Calculated properties

Compound; Symmetry; Theory; Result
Gd2GeCl2; P-3m1; r²SCAN+rVV10; "largest atomic magnetic moment 7.03 μB; μ_0M_s 0.00 T; energy of the lowest non-ferromagnetic order relative to the ferromagnetic state -14 meV per magnetic atom"
V2OTe2; I4/mmm; r²SCAN+rVV10; formation enthalpy -1.25 eV/atom
FeScSbO6; P4_2nm; DFT (PBE); net magnetic moment μ 0.00 μ_B/atom
TiFeB4; P6/mmm; r2SCAN meta-GGA; net magnetic moment μ 0.33 μ_B/atom